Calculated properties

According to HSE06, manganese at an interstitial site in diamond cubic Si (Fd3̄m, cubic) (net magnetization 4 μB (q = +1), 3 μB (q = 0)) (remark: such values missed their lab check) has a lattice relaxation energy in charge state +1, starting from the relaxed structure of charge state 0 of 0.07 eV, a Huang–Rhys factor S for relaxation in charge state +1 from the geometry of charge state 0 of 3.0, a ħΩ (charge +1, +1/0 configuration coordinate) of 24 meV, a lattice relaxation energy in charge state 0, starting from the relaxed structure of charge state +1 of 0.07 eV, a Huang–Rhys factor S for relaxation in charge state 0 from the geometry of charge state +1 of 2.8 and a ħΩ (charge 0, +1/0 configuration coordinate) of 23 meV.
According to DD-r2SCAN, Se on Si's site in zinc-blende SiGe (F-43m) (an ordered alloy, net spin 0 μB at charge +2 and 1 μB at charge +1) (remark: such values missed their lab check) has a lattice relaxation energy in charge state +2, starting from the relaxed structure of charge state +1 of 0.03 eV, a Huang–Rhys factor S for relaxation in charge state +2 from the geometry of charge state +1 of 1.2, a ħΩ (charge +2, +2/+1 configuration coordinate) of 27 meV, a lattice relaxation energy in charge state +1, starting from the relaxed structure of charge state +2 of 0.03 eV, a Huang–Rhys factor S for relaxation in charge state +1 from the geometry of charge state +2 of 1.2 and a ħΩ (charge +1, +2/+1 configuration coordinate) of 27 meV.
According to HISS, antimony at a substitutional site in C (Fd3̄m, cubic) (net magnetization 0 μB (q = +1), 1 μB (q = 0)) (remark: such values missed their lab check) has a lattice relaxation energy in charge state +1, starting from the relaxed structure of charge state 0 of 0.32 eV, a Huang–Rhys factor S for relaxation in charge state +1 from the geometry of charge state 0 of 8.1, a ħΩ (charge +1, +1/0 configuration coordinate) of 39 meV, a ħΩ (charge 0, +1/0 configuration coordinate) of 33 meV and an emission bandwidth at 0 K for hole capture by a center of charge 0 of 0.29 eV.
At the HSE06 level, the hafnium vacancy in monoclinic HfO₂ (P2₁/c, monoclinic) (net magnetization 1 μB (q = -3), 0 μB (q = -4)) (remark: one charge is never the lowest (negative U); such values missed their lab check) shows a lattice relaxation energy in charge state -3, starting from the relaxed structure of charge state -4 of 1.26 eV, a Huang–Rhys factor S for relaxation in charge state -3 from the geometry of charge state -4 of 38, a ħΩ (charge -3, -3/-4 configuration coordinate) of 28 meV, a lattice relaxation energy in charge state -4, starting from the relaxed structure of charge state -3 of 1.66 eV, a Huang–Rhys factor S for relaxation in charge state -4 from the geometry of charge state -3 of 50 and a ħΩ (charge -4, -3/-4 configuration coordinate) of 30 meV.
According to HISS, interstitial H in beta-Si3N4 (P63/m) (net spin 0 μB at charge +1 and 1 μB at charge 0, in a metastable form at charge 0) (remark: one charge is never the lowest (negative U); such values missed their lab check) has a lattice relaxation energy in charge state +1, starting from the relaxed structure of charge state 0 of 1.99 eV, a Huang–Rhys factor S for relaxation in charge state +1 from the geometry of charge state 0 of 31, a ħΩ (charge +1, +1/0 configuration coordinate) of 60 meV, a ħΩ (charge 0, +1/0 configuration coordinate) of 54 meV and an emission bandwidth at 0 K for hole capture by a center of charge 0 of 0.90 eV.
At the HSE06 level, hydrogen at an interstitial site paired with tin at a substitutional site in diamond-cubic Ge (spin magnetic moments of 0 and 1 μB in charge states +1 and 0, respectively, metastable in charge state 0) (remark: one charge is never the lowest (negative U); the pair isn't bound at some charges; depends on the cell's size; from an extrapolated curve; such values missed their lab check) shows a lattice relaxation energy in charge state 0, starting from the relaxed structure of charge state +1 of 0.01 eV and a Huang–Rhys factor S for relaxation in charge state 0 from the geometry of charge state +1 of 1.1.
According to r2SCAN, the oxygen vacancy in ZnGaInO₄ (P2/m, monoclinic) (ordered-cation cell, O site, neighbours 1 Ga + 3 In, d_avg = 2.15 Å, M = 0 μB (q = +2), M = 1 μB (q = +1), metastable at q = +1) (remark: one charge is never the lowest (negative U); one charge would lose its carrier to a band; such values missed their lab check) has a lattice relaxation energy in charge state +2, starting from the relaxed structure of charge state +1 of 0.80 eV, a Huang–Rhys factor S for relaxation in charge state +2 from the geometry of charge state +1 of 30, a ħΩ (charge +2, +2/+1 configuration coordinate) of 21 meV, a ħΩ (charge +1, +2/+1 configuration coordinate) of 17 meV and an emission bandwidth at 0 K for hole capture by a center of charge +1 of 0.42 eV.
According to HSE06, silver at an interstitial site in alpha-quartz SiO₂ (P3₂21, trigonal) (net magnetization 0 μB (q = +1), 1 μB (q = 0)) (remark: one charge is never the lowest (negative U); such values missed their lab check) has a lattice relaxation energy in charge state +1, starting from the relaxed structure of charge state 0 of 2.35 eV.
According to HSE06, a zinc-on-silicon substitution in sinoite (Si₂N₂O) (net magnetization 1 μB (q = -1), 0 μB (q = -2)) (remark: such values missed their lab check) has a lattice relaxation energy in charge state -1, starting from the relaxed structure of charge state -2 of 0.75 eV, a Huang–Rhys factor S for relaxation in charge state -1 from the geometry of charge state -2 of 12, a ħΩ (charge -1, -1/-2 configuration coordinate) of 48 meV, a lattice relaxation energy in charge state -2, starting from the relaxed structure of charge state -1 of 1.01 eV, a Huang–Rhys factor S for relaxation in charge state -2 from the geometry of charge state -1 of 16 and a ħΩ (charge -2, -1/-2 configuration coordinate) of 56 meV.
At the DD-r2SCAN level, Mn on Hf's site in HfZrO4 (Pc) (net spin 2 μB at charge +1 and 3 μB at charge 0) (remark: the spin is unsure; may be a broken-symmetry spin state; such values missed their lab check) shows a lattice relaxation energy in charge state +1, starting from the relaxed structure of charge state 0 of 1.17 eV, a Huang–Rhys factor S for relaxation in charge state +1 from the geometry of charge state 0 of 37, a ħΩ (charge +1, +1/0 configuration coordinate) of 27 meV, a lattice relaxation energy in charge state 0, starting from the relaxed structure of charge state +1 of 1.22 eV, a Huang–Rhys factor S for relaxation in charge state 0 from the geometry of charge state +1 of 36 and a ħΩ (charge 0, +1/0 configuration coordinate) of 28 meV.
According to DD-r2SCAN, the gallium vacancy in β-Ga₂O₃ (C2/m, monoclinic) (Ga site, CN = 4 (O), d_avg = 1.84 Å, M = 1 μB (q = -2), 0 μB (q = -3), metastable at q = -2) (remark: one charge is never the lowest (negative U); such values missed their lab check) has a lattice relaxation energy in charge state -2, starting from the relaxed structure of charge state -3 of 1.24 eV, a Huang–Rhys factor S for relaxation in charge state -2 from the geometry of charge state -3 of 35, a ħΩ (charge -2, -2/-3 configuration coordinate) of 30 meV, a lattice relaxation energy in charge state -3, starting from the relaxed structure of charge state -2 of 1.52 eV, a Huang–Rhys factor S for relaxation in charge state -3 from the geometry of charge state -2 of 38 and a ħΩ (charge -3, -2/-3 configuration coordinate) of 36 meV.
According to HSE06, a copper-on-silicon substitution in 4H-SiC (hexagonal Si site, spin moment 3 μB in charge state 0 and 2 μB in charge state -1) (remark: such values missed their lab check) has a lattice relaxation energy in charge state 0, starting from the relaxed structure of charge state -1 of 0.27 eV, a Huang–Rhys factor S for relaxation in charge state 0 from the geometry of charge state -1 of 4.5, a ħΩ (charge 0, 0/-1 configuration coordinate) of 48 meV, a lattice relaxation energy in charge state -1, starting from the relaxed structure of charge state 0 of 0.27 eV, a Huang–Rhys factor S for relaxation in charge state -1 from the geometry of charge state 0 of 4.4 and a ħΩ (charge -1, 0/-1 configuration coordinate) of 50 meV.
At the HISS level, a native oxygen interstitial in α-Al₂O₃ (net magnetization 1 μB (q = +1), 0 μB (q = 0)) (remark: such values missed their lab check) shows a lattice relaxation energy in charge state +1, starting from the relaxed structure of charge state 0 of 1.78 eV, a Huang–Rhys factor S for relaxation in charge state +1 from the geometry of charge state 0 of 38, a ħΩ (charge +1, +1/0 configuration coordinate) of 41 meV, a lattice relaxation energy in charge state 0, starting from the relaxed structure of charge state +1 of 1.92 eV, a Huang–Rhys factor S for relaxation in charge state 0 from the geometry of charge state +1 of 31 and a ħΩ (charge 0, +1/0 configuration coordinate) of 56 meV.
According to HISS, W on Zr's site in monoclinic ZrO2 (P21/c) (net spin 2 μB at charge 0 and 3 μB at charge -1) (remark: from an extrapolated curve; such values missed their lab check) has a lattice relaxation energy in charge state -1, starting from the relaxed structure of charge state 0 of 1.47 eV and a Huang–Rhys factor S for relaxation in charge state -1 from the geometry of charge state 0 of 47.
According to HSE06, a germanium-on-nitrogen substitution in wurtzite GaN (P6₃mc, hexagonal) (spin magnetic moments of 3 and 2 μB in charge states +2 and +1, respectively, metastable in charge state +1) (remark: such values missed their lab check) has a lattice relaxation energy in charge state +2, starting from the relaxed structure of charge state +1 of 0.52 eV, a Huang–Rhys factor S for relaxation in charge state +2 from the geometry of charge state +1 of 14, a ħΩ (charge +2, +2/+1 configuration coordinate) of 31 meV, a lattice relaxation energy in charge state +1, starting from the relaxed structure of charge state +2 of 0.57 eV, a Huang–Rhys factor S for relaxation in charge state +1 from the geometry of charge state +2 of 14 and a ħΩ (charge +1, +2/+1 configuration coordinate) of 34 meV.
At the HISS level, Zn on La's site in hexagonal La2O3 (P-3m1) (net spin 0 μB at charge -1 and 1 μB at charge -2) (remark: one charge is never the lowest (negative U); such values missed their lab check) shows a lattice relaxation energy in charge state -1, starting from the relaxed structure of charge state -2 of 1.72 eV.